{"formula": "Si(001)-(2×1):H surface, apart from the reacting sites", "case": "reaction SiH2CH3* + H* → SiH2* + CH4(g) (elimination from an adsorbed fragment; the group's CH3 leaves with the other site's H) at the two atoms of one dimer (Si-SiH2CH3 and Si-H), 2.36 nm² cell", "xc": "HSE06-D3(BJ)//r²SCAN+rVV10", "remark": "not checked against measurements; the path's product lies well above the lowest", "net reaction energy to the desorbed, separated products [eV]": 2.28, "energy of reaction to the adsorbed products (desorption not included) [eV]": 2.15, "product desorption energy [eV]": 0.13}
{"formula": "bare W(110)", "case": "reaction MoCl5 → MoCl4* + Cl* at a full inhibitor layer of benzotriazole (bound by benzotriazole → C6H5N3*; 2.0 per nm²), 1.48 nm² cell", "xc": "rev-vdW-DF2//r²SCAN+rVV10", "remark": "not checked against measurements; an unconfirmed saddle; the inhibitors move aside, over an unknown barrier", "apparent activation energy relative to the separated reactants [eV]": -4.34, "shift of the transition-state energy by the inhibitor, inhibited less uninhibited surface, each at its best site [eV]": 1.80}
{"formula": "gas-phase reaction ZnCp2 + H2O → ZnCp(OH) + CpH", "xc": "ωB97M-V//PBE0-D3(BJ)", "remark": "not checked against measurements", "heat of reaction at 298 K (ΔH, negative if exothermic) [kJ mol⁻¹]": 11.4, "Gibbs energy change on reaction at 298 K and 1 bar [kJ mol⁻¹]": 4, "Gibbs energy change on reaction at 500 K and 1 bar [kJ mol⁻¹]": -2, "Gibbs energy change on reaction at 700 K and 1 bar [kJ mol⁻¹]": -8}
{"formula": "(111) surface of iridium with 25% of its fcc hollows occupied by oxygen in a 2×2 superstructure", "case": "surface Ir atom (bonded to 9 Ir, and to Br of the adsorbate; 1.2 Å below the adsorbate-free surface's top heavy atom; one of 2 alike) beside reacted Br2 (split into 2 × Br (on Ir)), coverage 0.98 per nm²", "xc": "r²SCAN+rVV10", "remark": "other products may be lower", "shortest Ir–Ir bond [angstrom]": 2.71, "longest Ir–Ir bond [angstrom]": 2.74, "Ir–Br bond length to the adsorbate [angstrom]": 2.43}
{"formula": "w-ZnO:Be with Be at 25% of cation sites", "case": "(0001) film at -2% biaxial strain, one quasi-random Zn36Be12O48 cell, single domain", "xc": "LDA", "remark": "not checked against measurements; linear only in small strains", "piezoelectric coefficient e33 [C m⁻²]": 0.84, "piezoelectric coefficient e31 [C m⁻²]": -0.79, "piezoelectric coefficient e15 [C m⁻²]": -0.56, "clamped-film piezoelectric coefficient e31,f [C m⁻²]": -1.15}
{"formula": "amorphous SiO2 with 4.1 OH per nm², carrying the product of O-H* + Mo(PhEt)2 → O-Mo(PhEt)(PhEt·H)*", "case": "reaction Mo(PhEt)(PhEt·H)* + H2 → MoH(PhEt)(PhEt·H)* + H* (with that H on an atom that held the fragment), 1.45 nm² cell, gas at 10 Pa", "xc": "transition-state theory on r²SCAN+rVV10", "remark": "not checked against measurements; a by-product's leaving isn't counted; a lower path may exist; a product has no bond to the surface, and might desorb; a structure isn't fully relaxed; one patch of a glass that a learned potential made; other bonds change too; the precursor's own reaction is doubtful; the product can fall back, so it assumes a further step that takes 1 s; the saddle covers only part of the step; the slab has a lower form", "log10(net TOF / s⁻¹) at 150 °C, without competing reactions": -10.4, "log10(net TOF / s⁻¹) at 250 °C, without competing reactions": -10.4, "log10(net TOF / s⁻¹) at 350 °C, without competing reactions": -10.5, "log10(net TOF / s⁻¹) at 450 °C, without competing reactions": -10.5}
{"formula": "wurtzite GaN:Ge with 12.5% cation-site substitution and 4.17% of cation sites vacant for charge compensation", "case": "stress-free, one quasi-random Ga40Ge6N48 cell, lowest unconstrained path found for polarization reversal in 48 formula units", "xc": "PBEsol", "remark": "not checked against measurements", "barrier height for polarization switching [meV per formula unit]": 100.3}
{"formula": "IGZO (InGaZnO4)", "sg": "P2/m", "case": "Zn-site vacancy, Ga and Zn ordered in rows, charge +1, spin 1/2, about C1 symmetry, nucleus: In with 6 O at 2.09 to 2.37 Å, 2.37 Å from the atom with the most spin", "xc": "r²SCAN on HSE06 geometries", "remark": "the state is in doubt", "C_Q(¹¹⁵In) [MHz]": 194, "spin density integrated over the atom's Voronoi cell [electrons]": 0.006}
{"formula": "SiF3-OSiH3 cluster model of SiO2 at the second transition state of silicon–oxygen bond scission by OH⁻ in aqueous medium", "case": "3 further explicit waters, etchant at 1 mol/L, associative path; at this point: Si-O forms", "xc": "ωB97M-V/SMD//B3LYP-D4", "Wiberg bond order (WBO) of the silicon–oxygen bond to the leaving group": 0.64, "IAO partial charge of the central Si [e]": 1.98, "q_IAO(leaving O) [e]": -1.03, "Si-O Wiberg bond order (forming bond)": 0.09}
{"formula": "single interstitial Li atom in a-Zn2SiO4", "case": "charge +1, mean over cells", "xc": "r²SCAN+rVV10 on r²SCAN geometries", "remark": "not checked against measurements; a learned potential made the glass; a lower path may be missing", "activation barrier for moving 10 Å from the ground-state site [eV]": 1.12}
{"formula": "aqueous cleavage of the Si-O bond of SiF3-OSi(CH3)3 (a cluster model of a silylated oxide or low-k film) by acid hydrolysis with H3O⁺", "case": "3 further explicit waters, etchant at 1 mol/L, associative path", "xc": "ωB97M-V/SMD//B3LYP-D4", "remark": "this method missed its lab check", "effective activation Gibbs energy at 25 °C (maximum rise above the lowest preceding minimum, reactants included) [kJ mol⁻¹]": 75.6, "lg(k/s⁻¹) per bond from Eyring theory at 25 °C and c(etchant) = 1 mol/L": -0.5, "log10 of the bimolecular Eyring rate constant per bond (L mol⁻¹ s⁻¹, 25 °C, dilute limit)": -0.5}
{"formula": "Cu adatom on suspended single-layer 1H-MoS2 with a single Nb_Mo substitution", "xc": "r²SCAN+rVV10", "remark": "this method missed its lab check", "maximum binding energy over all sites, relative to the free atom (positive = bound) [eV]": 3.53, "saddle-point energy for passing through, measured from the free-atom limit [eV]": 1.28, "formation energy at the most stable site, referenced to bulk Cu [eV]": 0.61, "transition-state energy for passing through the sheet, relative to bulk Cu [eV]": 5.42, "energy change from an adatom on the pristine sheet to the most stable site [eV]": -1.75, "energy at the through-sheet saddle point with respect to an adatom on the defect-free sheet [eV]": 3.06}